Within GGA-PBEsol, monoclinic HfZrMo4O16 [C2/m, monoclinic] (+3% axial strain along [100] at fixed cross-section) is found to have a mean distance to the closest neighbouring atom of 1.788 angstrom, a minimum first-shell coordination distance d_min of Zr of 2.071 angstrom and a longest Zr–neighbour distance in the first coordination sphere of 2.085 angstrom.
monoclinic Mg4CdSnS6 [P2/m, monoclinic] (lattice parameters set to Mg4CdZnS6 values) was studied in HSE, where its mean distance to the closest neighbouring atom equals 2.573 angstrom and its mean Sn-site bond distance (CN = 6) equals 2.760 angstrom.